Calculated properties

compound; symmetry; functional; remark; ΔE relative to Imma [meV/atom]
cubic ReV; Pm-3m; PET-OMat-S (machine-learned potential); -; -32.02
monoclinic Sn4AgAu; C2/m; r2SCAN-L; doubtful: it includes the strain energy of another functional's geometry; -15.18
rhombohedral Na2BrI; R-3m; LDA; -; -6.69